Simulation summary

| Compound | Symmetry | Case | Functional | Result |
|---|---|---|---|---|
| Al2Ga3AsP4 | Imm2, orthorhombic | - | PET-OMat-S (machine-learned potential) | elastic Debye temperature 430.4 K |
| AlTi2HfB | P4/mmm, tetragonal | - | HSE | density of states within about 0.2 eV of the Fermi level 0.421 states/eV per atom |
| PbGe2 | I41/amd | on the lattice of SnGe2 | GGA-PBEsol | density of states within about 0.2 eV of the Fermi level 0.153 states/eV per atom |
| CoLi2Ba2O2Se2 | I4/mmm, tetragonal | - | GGA-PBEsol | bulk modulus 63 GPa |
| CrNb7 | Cmmm, orthorhombic | - | r²SCAN | volume 17.2 Å³ per atom |
| GaIn4As3Bi2 | R3m, rhombohedral | - | PET-MAD-S 1.6 (machine-learned potential) | elastic constant C44 21.30 GPa; Poisson's ratio (Hill average) 0.289; longitudinal speed of sound in a polycrystal 3.533 km/s; transverse speed of sound in a polycrystal 1.923 km/s; elastic Debye temperature 203.4 K |
| Mn2Al3In | Fmmm | - | AM05 | density of states within about 0.4 eV of the Fermi level 0.655 states/eV per atom; spin polarisation near the Fermi level -18.70 %; largest spin moment on one atom 1.679 μB |
| Pt4VMnHf2 | Cmmm, orthorhombic | cell parameters taken from Mo2MnVPt4 | GGA-PBEsol | density of states within about 0.2 eV of the Fermi level 0.745 states/eV per atom; spin polarisation near the Fermi level -13.56 %; largest spin moment on one atom 2.768 μB |